Calculated properties

At the r2SCAN+rVV10 level, the Ru2MnTa3(110) surface (P4/mmm, tetragonal) (4.3 Å thick film) shows a computed E_gap of 0.00 eV.

At the B3LYP level, Cu2CaO2 (I41/amd, tetragonal) shows a computed E_gap of 3.34 eV.